Simulation summary

Task: estimate the HSE result for V_O with added H near the a-Al2O3/a-InGaZnO4 interface (6.6 Å into the amorphous InGaZnO4 from interface 2) (remark: one site in one model; includes a wider rearrangement of the stack; the passivant doesn't stay bonded at the defect; not checked against measurements).
Answer: detachment energy of hydrogen as a free atom, with the charge state staying at +1 3.13 eV and energy released on binding a free H atom, with the Fermi level at the conduction-band minimum of amorphous InGaZnO4 2.76 eV

Q: What does HSE06 ΔSCF on r2SCAN+rVV10 geometries give for an N atom (bonded to H and 2 C) of intact adsorbed pyrrole on bare α-Al2O3(0001) (coverage 0.73 per nm²)?
A: The N 1s core-electron binding energy (CEBE) from the adsorbate-free substrate's vacuum level on a scale anchored to one measured line is 405.92 eV.

Q: What does LAK on r2SCAN geometries give for an O atom (bonded to 1 In and 3 Ga; to 1 In and 2 Ga without the defect; 3.63 Å from the defect) at an O vacancy (charge +2; the missing O was bonded to 1 In, 1 Ga and 2 Zn; nearest metals Zn at 2.2 Å, Zn at 2.4 Å, In at 2.4 Å, Ga at 3.0 Å and In at 3.6 Å) in non-crystalline InGaZnO4 (remark: such values missed their lab check; a learned potential made the glass; includes a lasting rearrangement of the glass)?
A: The nuclear quadrupole coupling constant C_Q of ¹⁷O is 2.95 MHz.

Q: What does transition-state theory on ωB97M-V//r2SCAN+rVV10 give for dicarbonyl(cyclopentadienyl)(ethyl)ruthenium adsorbed on a full inhibitor layer of (dimethylamino)trimethylsilane (bound by SiMe3(NMe2) + H* → SiC3H9* + C2H7N; 0.7 per nm²) on methylated amorphous SiO2 (a model of SiOCH), with 2.8 Si-CH3 and 1.4 OH per nm² (1.45 nm² cell) (remark: not checked against measurements; one patch of a glass that a learned potential made; the slab may have a lower form; with estimated vibrations)?
A: The Arrhenius parameter E_a of molecular desorption at 250 °C is 0.58 eV, the decadic logarithm of the molecular desorption rate constant in s⁻¹ at 150 °C is 11.0 and the decadic logarithm of the molecular desorption rate constant in s⁻¹ at 250 °C is 12.3.

Task: estimate the r2SCAN+rVV10//rev-vdW-DF2 result for the reaction Ni(NO)* → Ni* + NO* on Si-terminated NiSi2(111) (remark: the same calculation in rev-vdW-DF2 missed its lab check).
Answer: E_TS − E_IS, with the adsorbed reactant as initial state 0.66 eV

Task: estimate the r2SCAN + Boltzmann transport with electron-phonon scattering result for L12 ZrPt3 [Pm-3m] (remark: this method missed its lab check).
Answer: phonon-limited electrical resistivity at 295 K 10.9 μΩ-cm and electron mean free path λ at 295 K, from the ρλ product and the phonon-limited resistivity 57.1 nm

Task: estimate the harmonic transition-state theory on RPBE//rev-vdW-DF2 result for surface decomposition of CH3CH* to CH2CH* + H* on the Si termination of tetragonal-phase MoSi2(112).
Answer: log10(k_f/s⁻¹) at 200 °C 1.4, log10(k_f/s⁻¹) at 300 °C 3.4, log10(k_f/s⁻¹) at 400 °C 4.9 and log10 of the site-normalized backward rate constant in s⁻¹ at unit coverages, 300 °C 0.5

Q: What does CCSD(T)//ωB97X-D3(BJ) give for the gas-phase ion-pair formation e⁻ + MoF5Cl → MoF4Cl⁺ + F⁻ + e⁻ (remark: not checked against measurements; some of this molecule's thresholds have a large triples correction)?
A: The thermodynamic energy threshold E_thr at 0 K is 9.83 eV.

Task: estimate the r2SCAN+rVV10 result for the P21/c monoclinic phase of ZrO2 with Bi dopants at 12.5% of cation sites and charge-neutralizing O vacancies at 3.12% of sites (stress-free, one quasi-random Zr28Bi4O62 cell) (remark: the monoclinic phase is strongly distorted).
Answer: monoclinic β angle 98.6 degrees and average volume per cation 36.37 Å3

Task: estimate the LAK on r2SCAN geometries result for an In atom (with a share of the trapped electrons; neighbours O at 2.11, 2.17, 2.19, 2.24 and 2.27 Å; nearest metal In at 2.75 Å; 6.0 Å from the defect) at an O vacancy holding one H (charge -1; as H on metal; the missing O was bonded to 4 Ga; nearest metals Ga at 1.7 Å, Ga at 2.0 Å, Ga at 2.2 Å, Ga at 2.2 Å and Ga at 3.3 Å) in amorphous In-Ga oxide (In:Ga = 1:2) (remark: such values missed their lab check, which had only other elements; a learned potential made the glass; it may ionize in a larger cell; metals trap two of the electrons, and in HSE06 such forms are almost never as stable as charge +1).
Answer: ¹¹⁵In nuclear quadrupole coupling constant (C_Q) 183 MHz and electric field gradient asymmetry parameter 0.31

Q: What does r²SCAN give for Zn13Rh [C2/m] (r2SCAN structure, axes c < b < a)?
A: The v_F (Fermi-surface average) is 10.3 ×10⁵ m/s.

Task: estimate the r2SCAN ΔSCF result for Ge-site B in zinc-blende SiGe (an ordered alloy, charge -1, atom: Si with 1 B at 2.09 Å and 3 Ge at 2.44 Å, 2.1 Å from the defect) (remark: such values missed their lab check; one k-point can split like atoms by about 0.3 eV; the frozen core may make Si's shifts 10 to 20% too large).
Answer: Si 2p BE shift vs. pristine crystal -0.25 eV, initial-state Si 2p binding-energy shift with respect to the pristine crystal -0.29 eV and ΔE_B(Si 2p) due to final-state effects (vs. the pristine host) 0.04 eV

Q: What does r2SCAN on r2SCAN+rVV10 geometries give for an isolated HfO2(101) slab of 6 cation layers cleaved from the bulk polar orthorhombic Pmn21 phase (indexed on a 3.4 × 5.1 × 3.8 Å cell, with 1 × (OH⁻ added on the positive face and H⁺ added on the negative face) per 26 Å² cell, faces named by its polarization as cut) (remark: not checked against measurements; the film left that phase as it relaxed, and what it became depends on the search; rough, as the bare film leaves this phase)?
A: The E(products) − E(reactants) per pair of charges put on the faces when the bare slab takes up H2O is 0.151 eV.

Task: estimate the r2SCAN-D4/SMD//B3LYP-D4 result for the aqueous cleavage of the Si-O bond of Si((CH2)3NH2)(OH)2-OSiH3 (a cluster model of a low-k film or a silane's monolayer) by OH⁻ (3 further explicit waters, etchant at 1 mol/L, associative path) (remark: this method missed its lab check).
Answer: G(reactant complex) − G(separated reactants) at 25 °C -8.2 kJ/mol, Gibbs energy of activation Δ‡G for TS1 measured from the isolated reactants (formation of the Si-O bond, 25 °C) 55.2 kJ/mol, relative Gibbs energy of the intermediate adduct (25 °C, separated reactants taken as zero) 36.2 kJ/mol, Gibbs energy at 25 °C of the second transition state, where the silicon–oxygen bond breaks, referenced to infinitely separated reactants 50.9 kJ/mol and Gibbs free energy of the product complex relative to the separated reactants at 25 °C -8.9 kJ/mol

Task: estimate the HSE06 on r2SCAN+rVV10 geometries result for aluminum-doped tetragonal HfO2 (P42/nmc) with a dopant cation fraction of 6.25%, compensating oxygen vacancies at a site fraction of 1.56% and the dopants filling neighboring cation planes one by one along the polar phase's c direction (stress-free, Hf30Al2O63 cell) (remark: the same calculation in r2SCAN+rVV10 missed its lab check; the tetragonal cell is distorted, and is tetragonal only on average).
Answer: energy relative to the polar orthorhombic Pca2_1 phase 15.5 meV per formula unit

Q: What does r2SCAN+rVV10 give for one Ar atom in amorphous H12Si108 (a-Si:H, 10 at.% H) (at one cell's bottleneck, in a ring of 11 Si atoms, centred 0.77 Å from the nearest atom of the undisturbed glass, closest contact Ar to H 2.27 Å, at the transition state) (remark: a learned potential made the glass)?
A: The highest harmonic frequency from the guest-only partial Hessian is 260 1/cm and the 2nd highest harmonic frequency from the guest-only partial Hessian is 170 1/cm.